Relaxed structures from a DFT study of the reaction Mo(C6H6)2* → Mo(cyclo[CCHCHCHCHCH])(C6H6)* + H* on Si-terminated tetragonal MoSi2(112) precovered with 4.8 H per nm²

They can include metastable forms and reference structures, such as a clean host or a free molecule. Learned potentials proposed many of the starting structures, and made any amorphous part.

A slab (H8Mo32Si80), relaxed in rev-vdW-DF2 with the first 64 atoms held:
120
Lattice="12.8556 0 0 -0.0108 12.8556 0 0 0 27.5" pbc="T T F"
Si 0.033 0.033 6
Si 6.461 0.033 6
Si 3.244 3.247 6
Si 9.672 3.247 6
Si 0.028 6.461 6
Si 6.456 6.461 6
Si 3.239 9.675 6
Si 9.667 9.675 6
Si 4.03 0.817 6.673
Si 10.458 0.817 6.673
Si 0.814 4.031 6.673
Si 7.242 4.031 6.673
Si 4.025 7.245 6.673
Si 10.453 7.245 6.673
Si 0.808 10.459 6.673
Si 7.236 10.459 6.673
Mo 1.63 1.631 7.321
Mo 8.058 1.631 7.321
Mo 4.841 4.845 7.321
Mo 11.269 4.845 7.321
Mo 1.624 8.059 7.321
Mo 8.052 8.059 7.321
Mo 4.836 11.273 7.321
Mo 11.263 11.273 7.321
Si 5.657 2.445 7.968
Si 12.085 2.445 7.968
Si 2.44 5.659 7.968
Si 8.868 5.659 7.968
Si 5.652 8.873 7.968
Si 12.079 8.873 7.968
Si 2.435 12.087 7.968
Si 8.863 12.087 7.968
Si 0.015 0.015 8.641
Si 6.443 0.015 8.641
Si 3.226 3.229 8.641
Si 9.654 3.229 8.641
Si 0.01 6.443 8.641
Si 6.438 6.443 8.641
Si 3.221 9.657 8.641
Si 9.649 9.657 8.641
Mo 4.042 0.829 9.289
Mo 10.47 0.829 9.289
Mo 0.826 4.043 9.289
Mo 7.253 4.043 9.289
Mo 4.037 7.257 9.289
Mo 10.465 7.257 9.289
Mo 0.82 10.471 9.289
Mo 7.248 10.471 9.289
Si 1.642 1.643 9.937
Si 8.069 1.643 9.937
Si 4.853 4.857 9.937
Si 11.281 4.857 9.937
Si 1.636 8.071 9.937
Si 8.064 8.071 9.937
Si 4.847 11.285 9.937
Si 11.275 11.285 9.937
Si 5.639 2.427 10.609
Si 12.066 2.427 10.609
Si 2.422 5.641 10.609
Si 8.85 5.641 10.609
Si 5.633 8.855 10.609
Si 12.061 8.855 10.609
Si 2.417 12.069 10.609
Si 8.845 12.069 10.609
Mo 0.005 0.012 11.258
Mo 6.458 0.009 11.272
Mo 3.222 3.227 11.254
Mo 9.65 3.22 11.258
Mo 0.005 6.443 11.254
Mo 6.433 6.45 11.257
Mo 3.23 9.656 11.258
Mo 9.642 9.674 11.264
Si 7.252 10.438 11.843
Si 4.021 0.823 11.873
Si 10.458 0.814 11.882
Si 0.808 4.032 11.873
Si 7.237 4.029 11.869
Si 4.019 7.239 11.866
Si 10.45 7.236 11.871
Si 0.803 10.456 11.869
Si 1.621 1.635 12.746
Si 8.049 1.644 12.734
Si 4.802 11.286 12.715
Si 4.832 4.847 12.752
Si 11.267 4.844 12.755
Si 8.057 8.048 12.768
Si 1.624 8.059 12.763
Si 11.274 11.269 12.751
Mo 5.627 2.427 13.127
Mo 12.063 2.426 13.119
Mo 2.412 5.634 13.125
Mo 8.842 5.631 13.126
Mo 12.058 8.847 13.122
Mo 2.406 12.065 13.129
Mo 5.608 8.832 13.173
Mo 8.832 12.056 13.237
Si 3.233 3.266 13.848
Si 9.655 3.274 13.849
Si 0.018 6.479 13.848
Si 6.444 6.452 13.844
Si 9.689 9.658 13.847
Si 0.034 0.047 13.852
Si 6.401 0.111 13.866
Si 3.208 9.693 13.852
Si 6.968 10.56 14.274
Si 3.906 0.851 14.487
Si 10.384 0.892 14.503
Si 0.735 4.037 14.479
Si 7.15 4.048 14.48
Si 3.909 7.243 14.488
Si 10.358 7.264 14.482
Si 0.728 10.468 14.474
H 9.151 12.373 14.939
H 3.977 0.867 15.995
H 10.471 0.939 16.003
H 0.772 4.066 15.989
H 7.206 4.054 15.988
H 3.976 7.295 15.996
H 10.395 7.291 15.99
H 0.754 10.483 15.983
